First-principles data

alpha-Al2O3 (R-3c), W on Al's site / DFT-r2SCAN (remark: this charge state isn't settled) / nearest-neighbour distance d_NN of W (neighbour: O), charge +1 1.97 Å / W off-site displacement, q = +1 0.01 Å / nearest-neighbour distance d_NN of W (neighbour: O), charge 0 2.05 Å / W off-site displacement, q = 0 0.00 Å / nearest-neighbour distance d_NN of W (neighbour: O), charge -1 2.11 Å / W off-site displacement, q = -1 0.16 Å
5-atom Cu cluster on β-Si3N4(0001) with 6.0 Si-H and 6.0 NH per nm², lowest-energy non-flat-lying structure / r²SCAN+rVV10 / closest Cu···Cu contact within the cluster 2.30 Å / shortest distance to a surface H atom 1.80 Å / total Bader charge of the cluster 0.01 e / Hirshfeld-partitioned net spin moment on the supported cluster 0.8 μ_B / metal–support adhesion energy of the whole cluster, with the free cluster held in its adsorbed shape (positive if bound) 2.20 eV
amorphous oxide with a metal composition of In:Ga:Zn = 2:1:1, O atom (bonded to 2 In and 1 Zn; 2.55 Å from the defect) at an O vacancy (charge 0; the missing O was bonded to 3 In and 1 Zn; nearest metals Zn at 1.7 Å, In at 2.1 Å, In at 2.1 Å, In at 2.6 Å and In at 3.5 Å) / HSE06 on r²SCAN geometries (remark: such values missed their lab check; a learned potential made the glass) / ¹⁷O quadrupolar coupling constant C_Q 5.17 MHz
bare (110) face of RuAl, Br atom (bonded to 2 Ru of the surface; one of 2 alike) of reacted Br2 (split into 2 × Br (on Ru)), coverage 1.00 × 10¹⁴ cm⁻² / r²SCAN ΔSCF on r²SCAN+rVV10 geometries (remark: not checked against measurements; other products may be lower) / Br 3d5/2 BE shift vs. Br bound to Br in Br₂(g), with the adsorbate-free surface's work function added -3.73 eV / initial-state (IS) contribution to the Br 3d5/2 core-electron binding energy (CEBE) shift from Br bound to another Br atom in gaseous Br₂, corrected by adding the adsorbate-free substrate's work function -0.37 eV / ΔBE_final-state(Br 3d5/2) relative to Br bonded to Br in Br₂(g) after adding Φ of the adsorbate-free surface -3.36 eV
the gas-phase abstraction Pt(CH3)2(cod) + OH → Pt(CH2)(CH3)(cod) + H2O, cod: 1,5-cyclooctadiene / ωB97X-D3(BJ) / R_C–H (reacting bond in reactant 1) 1.10 Å / Mayer bond order of the first reactant's reacting carbon–hydrogen bond 0.96 / Hirshfeld partial charge on the Pt atom of the first reactant 0.36 e / Hirshfeld partial charge on C at the reaction center of the first reactant -0.27 e
amorphous In-Ga oxide (In:Ga = 1:1), O atom (bonded to 4 In at 2.12 to 2.42 Å), defect-free, quenched sample 4 / DFT-r2SCAN (remark: such values missed their lab check; a learned potential made the glass) / ¹⁷O quadrupolar coupling constant C_Q 1.82 MHz / quadrupolar asymmetry parameter η_Q 0.27
Ti(CH3CH(CH3)OH)(CH3CH(CH3)O)2N adsorbed on N/Ti-terminated TiN(100) / r²SCAN+rVV10//rev-vdW-DF2 (remark: the same calculation in rev-vdW-DF2 missed its lab check) / ΔE_f (vs. Ti(s), CH₄(g), H₂O(g), NH₃(g), H₂(g)) 1.10 eV
H scission step BHOC(CH₃)(CHC(CH₃)(O))* → BOC(CH₃)(CHC(CH₃)(O))* + H* on the (0001) facet of Co / r²SCAN+rVV10//rev-vdW-DF2 (remark: not checked against measurements) / reaction energy with each species adsorbed separately 0.02 eV
LaPt2Si2 (P4/nmm), r2SCAN structure / DFT-r2SCAN / ρλ along the a axis at constant λ 9.89 ×10⁻¹⁶ Ω m² / (ρ₀λ)_c, constant mean free path 37.1 ×10⁻¹⁶ Ω m² / resistivity times electron mean free path (same λ for all states, from the directional mean of the conductivity) 13.1 ×10⁻¹⁶ Ω m²
cadmoselite (CdSe), As_Se / G₀W₀@r²SCAN + r²SCAN+rVV10 relaxation energies (remark: spin-orbit coupling matters here, and is left out; not converged with the cell's size; not checked against measurements) / acceptor ionization energy (1−/0) 0.72 eV; vs measured: CdSe (P63mc): defect level above the valence band = 750 meV (for As, acceptor)
monoclinic ZrO2 (P21/c), Os on Zr's site, net spin 3 μB at charge +1 and 2 μB at charge 0 / DD-r²SCAN / donor level (0/1+) above E_v 3.13 eV / donor ionization energy (0/1+) 2.88 eV
In-doped wurtzite GaN with In on 4.17% of cation sites, fully relaxed, single Ga₄₆In₂N₄₈ SQS, single domain / DFT-r2SCAN (remark: the same calculation in r2SCAN+rVV10 missed its lab check) / piezoelectric coefficient d33 2.6 pm/V / piezoelectric coefficient d31 -1.4 pm/V / piezoelectric coefficient d15 -3.1 pm/V / substrate-clamped piezoelectric response d33,f along c 1.93 pm/V